First-principles data

[Ni(C6H4O2)2(H2O)2]²⁻ in aqueous solution, octahedral, triplet, ligand bound by 4 phenolic O; ligand, in any protonation state: catecholate by B3LYP-D4/C-PCM with 12 explicit outer waters -> mean bond length from Ni to the ligand's phenolic O 2.071 Å, d_avg(Ni–OH₂) 2.156 Å, number of solute–H···OH₂ hydrogen bonds to the outer waters 4, hydrogen-bond number N_HB (donor: outer waters, acceptor: solute) 8